Computed values

With r2SCAN+rVV10, we obtain for the (010) face of Rh5AgIn6 (Pmmm) a specific surface energy of 1.26 J/m^2.